Task: estimate the r²SCAN+rVV10 with HSE06 band edges result for a film of rhombohedral Ca2PI(0001) on hexagonal Si3N4(10-10).
Answer: valence-band edge of Ca2PI above that of Si3N4 0.130 eV and conduction-band edge of Ca2PI above that of Si3N4 -3.34 eV

Q: What does a dielectric-dependent hybrid+SOC give for β-Al1.5Ga0.5O3/β-Al1.25Ga0.75O3 on β-AlGaO3(010) (remark: this method failed a lab check: barrier for holes)?
A: The valence-band edge of β-Al1.5Ga0.5O3 above that of β-Al1.25Ga0.75O3 is -0.0726 eV.

Q: What does r²SCAN+rVV10 give for the MoSi2N4/PbI2 vdW heterojunction?
A: The interface binding energy is 13.1 meV Å⁻², the interlayer distance d is 3.52 Å and the dipole-induced potential step at the interface is -0.0519 eV.

Q: What does r²SCAN+rVV10 with HSE06 band edges give for the SnS/InSe vdW heterojunction (remark: this method failed a lab check: barrier for holes)?
A: The valence-band edge of InSe above that of SnS is -1.32 eV.